Computed values

At the TASK level, interstitial H near the interfaces of Hf0.5Zr0.5O2 over SiO2 on Si(001) (interface 2, first SiO2/Hf0.5Zr0.5O2 contact, site 0.6 Å inside a-SiO2, coordinated by 1 O at q = +1, by 1 Hf at q = -1) (remark: one site in one model; one charge is only metastable; the H stays a proton, with its electrons on the stack's own atoms; its depth differs with its charge; the same calculation in HSE06 missed its lab check) shows a transition level above valence band of Si (0/-1) of -1.12 eV.

At the HSE06 level, the Fe_Hf defect in HfSiO4 (I41/amd, No. 141) (q = -1, S = 5/2, near-D2d symmetry) shows a net spin on all the Fe atoms of 4.37 electrons, a net spin on all the Hf atoms of 0.01 electrons, a net spin on all the O atoms of 0.59 electrons and a net spin on all the Si atoms of 0.02 electrons.

At the r²SCAN level, the Fe_La defect in hexagonal La2O3 (P-3m1, No. 164) (spin-polarized, total moment 6 μB at charge state +3 and 7 μB at charge state +2, not the lowest-energy structure but a metastable one at charge state +3) (remark: the same atoms are lower as another defect; may be a broken-symmetry spin state; the spin is unsure; a lower electronic state was found; from an extrapolated curve; such values missed their lab check) shows a relaxation energy (charge +3, from the geometry of charge +2) of 0.96 eV and a Huang Rhys factor (charge +3, from the geometry of charge +2) of 26.

At the B3LYP-D4/C-PCM level, the first intermediate in the aqueous cleavage of the Si-H bond of SiH3-H by OH⁻ with N(CH3)4⁺ (3 further explicit waters, etchant at 1 mol/L, its parts already together, associative path; at this point: adduct) shows a Si-H distance (bond to the leaving group) of 1.500 Å, a Si-O distance (new bond) of 1.927 Å and an angle between the new bond and the bond to the leaving group of 89 degrees.

At the dielectric-dependent r2SCAN hybrid on r2SCAN geometries level, Be_Al substitutional defect in the Al core of a 60° full dislocation in AlAs (F-43m, No. 216) (Burgers vector 1/2⟨110⟩, line along ⟨110⟩, glide plane (111), core structure: glide set, with a 5/7 ring and a single period, one defect per 16.1 Å of line) (remark: the same calculation in r2SCAN missed its lab check in Si; includes the potential of a charged line, which depends on the cell) shows a binding energy to the dislocation (positive if they attract, charge -1) of 0.51 eV.

According to HSE06, the (Ta_Hf–Mg_Hf) defect complex in ordered Hf0.5Zr0.5O2 (Pc, No. 7) (alloy with ordered site occupancies, energetically preferred defect structure taken separately for each charge) (remark: the supercell may bias an open shell's anisotropy; not checked against measurements) has a slope of the formation energy with tensile biaxial strain in the (001) plane (charge -2, Fermi level at the valence band top) of 13 meV/% and a slope of the formation energy with tensile strain under uniaxial stress along [100] (charge -2, Fermi level at the valence band top) of 46 meV/%.

At the r²SCAN level, the Y_Ga defect in zinc-blende GaSb (F-43m, No. 216) (neutral, Y relaxed off-center, resembling a vacancy-interstitial pair) shows a distance from Y to Sb (the 7th nearest Sb among the neighbors of Y and of its starting site) of 4.56 Å and a stretching force constant between Y and Sb (the 7th nearest Sb among the neighbors of Y and of its starting site) of 0.1 eV/Å².

According to DD-PBE0 on HSE06 geometries, Au on Ga's site in wurtzite GaN (P63mc) (charge +1, spin 3/2, about C3v symmetry, nucleus: Ga with 4 N at 1.93 to 1.96 Å, 3.25 Å from the atom with the most spin, mean of 3 alike) has a quadrupole coupling eQVzz/h of ⁶⁹Ga of 12.9 MHz and a net spin on the atom (in its Voronoi cell) of 0.003 electrons.

At the HISS level, Si on C's site next to interstitial H in 4H-SiC (P63mc) (on the hexagonal site of C, net spin 0 μB at charge +1 and 1 μB at charge 0, in a metastable form at charge +1) (remark: one charge is never the lowest (negative U); one vibration describes it poorly; such values missed their lab check) shows a Huang Rhys factor (charge +1, from the geometry of charge 0) of 14, an effective phonon energy (charge +1, along the +1/0 configuration coordinate) of 73 meV, an effective phonon energy (charge 0, along the +1/0 configuration coordinate) of 95 meV and an emission width at 0 K (hole capture at charge 0) of 0.53 eV.

At the transition-state theory on HSE06-D3(BJ)//r2SCAN+rVV10 with a CCSD(T) cluster correction level, the etch step (*O)2SiF2 + HF(g) + NH3(g) → (*O)SiF3 + *OH + NH3(g) (HF breaking the Si-O back bond, with NH3 as the proton's relay) on F/SiO2(0001) (α-quartz, F coverage 9.7 nm⁻²) (simulation cell of 1.44 nm²) (remark: r2SCAN+rVV10 missed its lab check on barriers; a barrierless path may exist; a higher saddle may lie on the way; the products lie above the transition state; the saddle covers only a later part of the step) shows a log10 of the rate constant of crossing the barrier in s⁻¹ (from the start of the path, 25 °C) of 10.2, a log10 of the rate constant of crossing the barrier in s⁻¹ (from the start of the path, 250 °C) of 11.3 and a log10 of the rate constant of crossing the barrier in s⁻¹ (from the start of the path, 600 °C) of 11.9.

At the RPBE level, a single Cu adatom at a close-packed step on the Nb(110) surface (remark: the slab's magnetism may be an artefact) shows an energy at the step's foot relative to the terrace of -0.372 eV.

At the HSE06 on r2SCAN geometries level, an O atom (bonded to 1 Ga and 2 Zn at 1.88 to 1.98 Å) in non-crystalline Ga-Zn oxide of metal composition Ga:Zn = 1:5 (defect-free, melt-quenched sample 6) (remark: such values missed their lab check; a learned potential made the glass) shows a quadrupole coupling C_Q of ¹⁷O of 3.61 MHz.

At the harmonic transition-state theory on rev-vdW-DF2 level, the splitting of surface-bound CH3CH2I into surface-bound CH2CH2I and one H adatom on Mo(110) with C6H5C2H5 preadsorbed at an areal density of 1.7 nm⁻² (1.75 nm² cell, PhEt: ethylbenzene) (remark: this method missed its lab check on clean surfaces' barriers; the layer rearranges into a higher form than its reference, and a lower one may exist; the search may have missed a lower arrangement of the layer; the saddle is mainly another motion than the bond's breaking; may be too fast, as any rise to the separated fragments isn't counted; a reactant or product has no intact minimum; further bonds break past the saddle) shows a log10 of the forward rate constant in s⁻¹ (200 °C) of 10.3, a log10 of the forward rate constant in s⁻¹ (300 °C) of 10.7 and a log10 of the forward rate constant in s⁻¹ (400 °C) of 10.9.

At the optB86b-vdW on r2SCAN geometries level, In on Al's site in ScAl (Pm-3m) (rich limits set by the pure elements or spontaneous vacancies, ignoring other compounds) (remark: not checked against measurements) shows a solution energy (Sc-rich, In from bulk In) of -0.74 eV and a solution energy (Al-rich, In from bulk In) of 0.21 eV.

At the B3LYP-D4/C-PCM with no outer waters level, [MoO(C5H7O2)(OH)2(H2O)](aq) (distorted octahedral, doublet, ligand bound by 2 carbonyl O; ligand, in any protonation state: acetylacetonate) shows a bond length from Mo to the ligand's carbonyl O of 2.070 Å, a bond length from Mo to oxo of 1.688 Å, a bond length from Mo to hydroxide of 1.945 Å and a bond length from Mo to water of 2.500 Å.

At the HSE06 level, a near-interface germanium interstitial in HfO2/SiO2/strained Si0.75Ge0.25(001) (lattice-matched in plane to Si) (0.9 Å into the Si0.75Ge0.25 from interface 4, the lower (001) face of Si0.75Ge0.25 against SiO2, bonded to 3 O at charge +2, bonded to 2 Si at charge -1, Fermi level at the VBM of Si0.75Ge0.25, against Ge) (remark: one site in one model; not checked against measurements) shows a formation energy (charge +1) of 2.29 eV, a formation energy (charge 0) of 2.10 eV and a formation energy (charge -1) of 3.79 eV.

At the HSE06 level, a substitutional Tc impurity at the Ga site in monoclinic gallium sesquioxide (charge +1, spin 3/2, on the Ga site with 6 O at a mean 2.00 Å, about Cs symmetry, nucleus: Tc with 6 O at 1.97 to 2.05 Å, part of the defect and with the most spin) (remark: not checked against measurements) shows a quadrupole coupling eQVzz/h of ⁹⁹Tc of -13.1 MHz and a field-gradient asymmetry η of 0.23.

At the LC-ωPBE-D3(BJ)/SMD//B3LYP-D4 with no outer waters level, the formation of [CeF4(H2O)3]⁻ from [CeF3(H2O)4] and F⁻ in water with release of H2O (remark: the same calculation in ωB97M-V/SMD missed its lab check; the method's mean absolute error on like measurements is 10.4 log units) shows a log10 of the binding constant at 25 °C of 9.3.

At the r2SCAN ΔSCF level, an In atom (with a share of the trapped electrons; neighbours O at 2.05, 2.23, 2.25 and 2.27 Å; nearest metal Ga at 2.84 Å; 1.78 Å from the defect) at an O vacancy with one H 2.0 Å away (charge -1; as H on metal; the missing O was bonded to 3 In and 1 Ga; the metals nearest to the vacant site are Ga at 1.8 Å, In at 1.8 Å, In at 2.2 Å, In at 2.4 Å and Ga at 3.8 Å) in amorphous indium gallium zinc oxide with an atomic ratio of In:Ga:Zn = 3:2:1 (remark: not checked against measurements; a learned potential made the glass; it may ionize in a larger cell; metals trap two of the electrons, and in HSE06 such forms are almost never as stable as charge +1; without the cell's charged background, about 0.2 eV higher per unit of positive charge) shows a core-level In 3d binding-energy shift (relative to its element's mean in the defect-free film) of -0.71 eV.

At the optB88-vdW//rev-vdW-DF2 level, single Cl atom on NiSi(111) (Ni/Si termination) with 1.7 preadsorbed CH2CHCH2 per nm² (in-plane cell area 1.16 nm²) (remark: the same calculation in rev-vdW-DF2 missed its lab check on clean surfaces) shows an adsorption energy (negative if bound) of -3.90 eV and a change in adsorption energy from the clean surface (positive if weaker) of -0.08 eV.

At the r2SCAN+rVV10 level, anatase TiO2 with 1 Gd for Ti and 1 Ta for Ti in 16 formula units (lowest arrangement found, stress-free, space group P1) (remark: not checked against measurements) shows an effective coordination number of Gd of 5.8, a largest displacement of Gd from its ideal site of 0.02 Å, a mean bond length of Ta of 1.976 Å, a shortest bond of Ta of 1.946 Å, an effective coordination number of Ta of 5.9 and a largest displacement of Ta from its ideal site of 0.02 Å.

At the r²SCAN level, a silicon vacancy (V_Si) in the vicinity of the Si(001)-Al2O3 interface (0.4 Å into the Si from interface 2, the lower (001) face of Si against Al2O3, at a site bonded to 2 O + 2 Si) (remark: one site in one model; includes a wider rearrangement of the stack; not converged with the cell's size; the same calculation in HSE06 missed its lab check) shows a transition level above valence band of Si (0/-1) of 0.21 eV and a transition level above valence band of Si (-1/-2) of 0.60 eV.

At the LDA level, zinc-blende-type AlN alloyed with B and Lu at cation fractions of 4.17% and 4.17%, respectively (stress-free, Al44B2Lu2N48 SQS supercell, one configuration) (remark: the same calculation in HSE06 missed its lab check) shows a calculated band gap (counting any defect levels) of 3.0 eV.

At the PBEsol on r2SCAN geometries level, Li_Ru in a-Ru50Ti50 (mean value over the sites sampled) (remark: not checked against measurements; a learned potential made the glass) shows a substitution energy (against bulk Li and bulk Ru) of 0.95 eV.